Calculated properties

r2SCAN+rVV10 gives Al10Pb2Ga13N25 [P1] (pair arrangement: intermediate) a defect–defect interaction energy (negative if attractive) of -0.158 eV. DFT-HSE06 predicts that Sn6Rh6SbS5 [P1] (dopants close together) (remark: doubtful: it includes the strain energy of another functional's geometry) has a defect–defect interaction energy (negative if attractive) of -0.378 eV. DFT-HSE06 predicts that BiSc7Te2Se2 [P1] (pair arrangement: intermediate) (remark: doubtful: it includes the strain energy of another functional's geometry) has a defect–defect interaction energy (negative if attractive) of -1.850 eV. MACE-MPA-0 (machine-learned potential) gives Al4Ga2P5Se [Cm] (dopants close together) a defect–defect interaction energy (negative if attractive) of 0.304 eV. DFT-HSE06 gives Sn5Cu10Te13I2 [P1] (dopants close together) (remark: doubtful: it includes the strain energy of another functional's geometry) a defect–defect interaction energy (negative if attractive) of -0.005 eV. rVV10 predicts that Ge2MgSb7Te14 [P3m1] (pair arrangement: intermediate) (remark: doubtful: the reference from which the result counts may be unsound) has a defect–defect interaction energy (negative if attractive) of 0.086 eV. r2SCAN-L gives Zn2Y4Ge2AsN7 [Pm] (widely separated impurity pair) (remark: doubtful: it includes the strain energy of another functional's geometry) a defect–defect interaction energy (negative if attractive) of 1.109 eV. r2SCAN+SOC gives LaTi7Ni4 [I-4m2] (middle pair) (remark: doubtful: it includes the strain energy of another functional's geometry) a defect–defect interaction energy (negative if attractive) of -0.296 eV. DFT-r2SCAN predicts that Rh11CdTa4 [P4/mmm] (pair arrangement: intermediate) (remark: doubtful) has a defect–defect interaction energy (negative if attractive) of 0.045 eV. DFT-HSE06 predicts that AgCu7Sr2As4 [Cc] (widely separated impurity pair) (remark: doubtful: it includes the strain energy of another functional's geometry) has a defect–defect interaction energy (negative if attractive) of 0.037 eV. DFT (LDA) predicts that In8P2SnAs5 [P2] (widely separated impurity pair) (remark: doubtful: it includes the strain energy of another functional's geometry) has a defect–defect interaction energy (negative if attractive) of 0.100 eV. DFT-PBEsol predicts that Cd7MgSe4Te4 [Cm] (pair arrangement: intermediate) (remark: doubtful: the cells may differ in a second way, such as a distortion that only some of them made, so their differences needn't come from the stated change) has a defect–defect interaction energy (negative if attractive) of 0.099 eV.